Computed values

DFT-r2SCAN gives the (010) surface of GeSiN2O (Cc) (11.3 Å film) an E_surf of 2.01 J m⁻².
vdW-DF predicts that a neutral N vacancy defect (site 4 of 4) in orthorhombic Ta6NbN7 (Amm2) (28-atom cell, from the pure elements) (remark: doubtful: it includes the strain energy of another functional's geometry) has a ΔEf of 4.90 eV.
DFT-PBEsol gives orthorhombic Nb8Fe (Fmmm) a lowest ω_opt(Γ) (< 0 if imaginary) of 119.3 cm^-1.
DFT-PBEsol predicts that tetragonal Tl2CuCl2Br2 (I4/mmm) has a mean atomic volume of 26.0 Å3/atom.
r2SCAN+D3(BJ)-ATM predicts that the (11-20) surface plane of rhombohedral InTeS2 (R-3m) (7.5 Å film) (remark: doubtful: the k-mesh, or the interpolation on it, may be too coarse) has a density of states within about 0.2 eV of the Fermi energy of 0.262 states/eV per atom.
DFT (LDA) gives the (010) surface plane of orthorhombic SrAg2GaSn (Imm2) (9.0 Å film) a work function Φ of 3.92 eV.
HISS+SOC predicts that tetragonal SnZn2HgS4 (P-42m) has a calculated VBM–CBM gap of 0.85 eV.
GFN1-xTB (tight binding) predicts that a neutral Si vacancy defect (site 2 of 4) in rhombohedral WSi4C5 (R3m) (40-atom cell) has a density of states within about 0.4 eV of the Fermi energy of 0.301 states/eV per atom.
r2SCAN+rVV10 gives a neutral Cl vacancy defect (1-fold site) in tetragonal Cs2TlCl5 (I4mm) (32-atom cell, from the pure elements) (remark: doubtful: it includes the strain energy of another functional's geometry) a ΔEf of 1.96 eV.
optB88-vdW gives the (11-20) surface plane of rhombohedral KLaS2 (R-3m) (12.7 Å film) a calculated lowest direct bandgap of 2.220 eV.
rVV10 gives monoclinic Ta2NbVS10 (Pm) a formation energy from the elements of -0.79 eV atom⁻¹.
r2SCAN+D3(BJ) predicts that a sheet of VSe2 (Cmce) (2 layers) has a maximum local spin moment of 1.108 μB.
PET-OMat-S (machine-learned potential) predicts that a substitutional Pd impurity at the Rh site in tetragonal CrRh (P4/mmm) (1 in 16) has a ΔE_sub of 0.33 eV.
DFT-PBEsol predicts that the (100) surface plane of tetragonal NiFe (P4/nmm) (7.3 Å film) has a magnetic moment per atom of 1.66 μB/atom.
DFT-r2SCAN gives orthorhombic In2NP (Pmm2) a lattice constant a of 3.839 Å, a cell length b of 11.81 Å and a unit cell dimension c of 5.313 Å.
vdW-DF predicts that orthorhombic Nb3GeC (Cmcm) has a calculated VBM–CBM gap of 0.00 eV.